Task: estimate the CCSD(T)//PBE0-D3(BJ) result for the gas-phase reaction VCl2 → VCl + Cl (remark: the program warned about an electronic state; a large T1 diagnostic).
Answer: ΔH$_{diss}$(298 K) of the bond 472.5 kJ/mol

Task: estimate the r2SCAN+rVV10 result for MoO2Cl2 adsorbed on a full inhibitor layer of dichlorodimethylsilane (bound by SiMe2Cl2 + H* → SiC2H6Cl* + HCl; 2.8 per nm²), less one molecule per cell, on amorphous SiO2 with 4.1 OH per nm² (1.45 nm² cell) (remark: not checked against measurements; one patch of a glass that a learned potential made; the slab has a lower form).
Answer: molecular E$_{ads}$, negative for exothermic adsorption -0.71 eV

Q: What does r2SCAN+rVV10 give for a free-standing (100) film of 6 cation layers cut from θ (C2/m) Al2O3 (indexed on a 11.8 × 2.9 × 5.6 Å cell, 2×1 cell, with 2 H2O taken up on each face per 33 Å² cell) (remark: not checked against measurements)?
A: The ⟨q$_{Bader}$⟩ of cations in cation layer 1 (surface layer = 1, average of both faces) is 2.50 e, the ⟨q$_{Bader}$⟩ of cations in cation layer 2 (surface layer = 1, average of both faces) is 2.50 e and the ⟨q$_{Bader}$⟩ of cations in cation layer 3 (surface layer = 1, average of both faces) is 2.51 e.

Task: estimate the HSE06 (partly with r2SCAN force constants) + T-matrix and Boltzmann transport result for an O$_{Ge}$ center in Ge-I (1×10²⁰ cm⁻³ neutral defects, O displaced from the lattice site after relaxation) (remark: the same calculation in r2SCAN missed its lab check; from a small supercell, whose images affect the defect strongly; rough, as an atom is too loosely held to be harmonic; rough, as it relaxed to another structure than r2SCAN's; that move may be an artifact of one k-point; rough, as its distortion may be an artifact of one k-point).
Answer: average phonon-defect scattering rate at 0.5 THz due to the mass difference only 0.0062 ns⁻¹, average phonon-defect scattering rate at 1 THz due to the mass difference only 0.10 ns⁻¹, average phonon-defect scattering rate at 1.5 THz due to the mass difference only 0.57 ns⁻¹, average phonon-defect scattering rate at 2 THz due to the mass difference only 3.3 ns⁻¹, average phonon-defect scattering rate at 3 THz due to the mass difference only 23 ns⁻¹ and average phonon-defect scattering rate at 4 THz due to the mass difference only 40 ns⁻¹